AFQMC on the volume (with the RPA's size correction) predicts that Al2Te2Se (Imm2, No. 44) has an AFQMC bulk modulus of 27.6 GPa, an AFQMC equilibrium volume of 29.64 Å³/atom and a relative change in cell volume on going from DFT to auxiliary-field QMC of -3.3 %.